Simulation summary

At the r²SCAN+rVV10 level, Rh$_{\mathrm{Ni}}$ in nickel(II) orthosilicate spinel (1 out of 16) (remark: doubtful: the run may have ended in a false, metastable or unconverged electronic or spin state) shows a total magnetization of the cell of 31 μ_B.